Simulation summary

According to DFT (r2SCAN), AuP3 (Pmmn) has a theoretical fundamental gap including spin–orbit effects of 0.00 eV.
According to DFT (r2SCAN), BaSr₂Au₂ (P2₁/m) has a theoretical fundamental gap including spin–orbit effects of 0.00 eV.
At the DFT (r2SCAN) level, Ti₅Pd₄Pt (P4/mmm) shows a theoretical fundamental gap including spin–orbit effects of 0.00 eV.
According to DFT (r2SCAN), VAuZn (Cmcm) has a theoretical fundamental gap including spin–orbit effects of 0.00 eV.